Computed values

HfZr2S3 [R32] / optB88-vdW (remark: doubtful: it includes the strain energy of another functional's geometry) / energy of mixing from HfS and ZrS in the P-6m2 structure: -6.334 meV/atom